Simulation summary

α-tin monoxide (space group P4/nmm, No. 129), oxygen divacancy, charge +2, atom: Sn with 2 O at 2.18 to 2.20 Å, 2.1 Å from the defect | DFT-r2SCAN (remark: the vacancy's electrons may be shared out unevenly) | ground-state partial charge on tin from Bader analysis 0.69 e | Bader charge difference Δq of Sn (defective minus pristine crystal) -0.63 e